Simulation summary

At the PBEsol+D3(BJ) level, MgBe5S2Te4 [P3m1] (-3% uniaxial strain along [0001]) shows an average volume per atom of 19.9 Å^3/atom.
According to HISS+SOC, As1 Ba1 Ge1 Rh2 [I4mm, No. 107] (biaxial ε∥ = +1.5%, (001) plane) has a density of states within about 0.2 eV of the Fermi energy of 0.319 states/eV per atom, an E_strain of 5.530 meV atom⁻¹ and an average in-plane stress (tensile positive) of 2.481 GPa.
At the GGA-PBEsol level, RbAgSnCl6 [P312] shows a c33 of 13.82 GPa, a c44 of 6.01 GPa, a Poisson's ratio (Voigt–Reuss–Hill average) of 0.358, an aggregate compressional wave velocity VP of 2.569 km s⁻¹, a transverse elastic wave velocity in the polycrystal of 1.206 km s⁻¹ and an elastic-constant Debye temperature TD of 128.3 K.
At the GGA-PBEsol level, B1 Pt1 Rh2 Y1 [P4/mmm, No. 123] (in the LaRh2PtB lattice) (remark: doubtful) shows an intrinsic resistivity at 300 K of 16.7 μΩ-cm.
According to r²SCAN, Al3 Nb5 [Cmmm, No. 65] (in the Nb5In3 lattice) has an average distance from each atom to its closest neighbor of 2.928 angstrom and an average distance from the Al site to its 12 nearest neighbors of 3.019 angstrom.
At the PET-MAD-S 1.6+D3(BJ) (machine-learned potential) level, LuHBrI [P63mc] shows a lowest q = 0 optical phonon frequency ν_opt (minus sign if imaginary) of 17.49 cm^-1.
At the r2SCAN+SOC level, ordered NiSn1.25Ge0.75 [P-43m, No. 215] (remark: doubtful) shows a density of states within about 0.4 eV of the Fermi energy of 0.340 states/eV per atom.
According to GGA-PBEsol, Al4 O10 Sn1 Ti1 [Amm2, No. 38] (remark: doubtful) has a directional harmonic mean hole mass ⟨1/mh*⟩⁻¹ of 1.351 m₀.
According to HSE, Pb4CdS5 [I4] has an average volume per atom of 25.6 Å^3/atom.
At the r²SCAN level, Ag1 B2 Cu1 S2 Se2 [C2, No. 5] (biaxial ε∥ = -0.8%, (010) plane) shows a first-shell B bond distance (max.) of 2.106 angstrom and a strain component in the direction normal to (010) of 1.030 %.
At the SevenNet-0 (machine-learned potential) level, Al1 In3 Sb2 Te6 [C2/m, No. 12] shows a transverse elastic wave velocity in the polycrystal of 1.560 km s⁻¹ and an elastic-constant Debye temperature TD of 162.6 K.
According to GGA-PBEsol, Al2 Co3 Ge2 [Immm, No. 71] (remark: without LO-TO splitting) has a highest Γ-point phonon frequency of 389 cm^-1.
At the LDA level, As1 Ga4 P1 Sb2 [Pmm2, No. 25] shows a theoretical band gap of 0.00 eV.
At the GGA-PBEsol level, F6 Na1 Rb2 Tl1 [R-3, No. 148] shows an average volume per atom of 17.2 Å^3/atom.
At the r²SCAN level, C1 N2 Ti6 Zr3 [C2/m, No. 12] (biaxial ε∥ = +2.4%, (001) plane) shows a density of states within about 0.4 eV of the Fermi energy of 0.670 states/eV per atom, an E_strain of 15.39 meV atom⁻¹ and an average in-plane stress (tensile positive) of 6.383 GPa.
According to HSE, ZrSnC2 [P3m1] has a theoretical direct gap Eg,dir of 2.408 eV and a directional harmonic mean hole mass ⟨1/mh*⟩⁻¹ of 0.822 m₀.
At the HSE level, AlSbO4 [P3121] shows a theoretical direct gap Eg,dir of 4.777 eV.
At the PET-OMat-S (machine-learned potential) level, Ga1 Mn1 Pd2 [Fm-3m, No. 225] shows an average volume per atom of 14.9 Å^3/atom.
According to GGA-PBEsol, Ag1 C2 Cs1 [P42/mmc, No. 131] has a formation energy of 0.42 eV/atom.
At the r2SCAN+D3(BJ)-ATM level, F1 Te1 Y1 [C2/m, No. 12] shows a highest Γ-point phonon frequency of the simulation cell of 418.4 cm^-1.
At the GFN1-xTB (tight binding) level, 2H-aluminum phosphide shows an average volume per atom of 21.5 Å^3/atom.
According to r²SCAN, Hf6 O1 [P-31m, No. 162] has an average volume per atom of 19.3 Å^3/atom.
According to r²SCAN, Cu1 Pt2 Zr1 [I4/mmm, No. 139] has a basal-plane ρλ of 17.33 10⁻¹⁶ Ω m² and a c-axis resistivity–mean free path product of 9.321 10⁻¹⁶ Ω m².
At the SevenNet-l3i5 (machine-learned potential) level, Al3 Co1 Ir2 [P-3m1, No. 164] shows a c44 of 54.89 GPa, a Poisson's ratio (Voigt–Reuss–Hill average) of 0.378, an aggregate compressional wave velocity VP of 5.310 km s⁻¹, a transverse elastic wave velocity in the polycrystal of 2.349 km s⁻¹ and an elastic-constant Debye temperature TD of 335.0 K.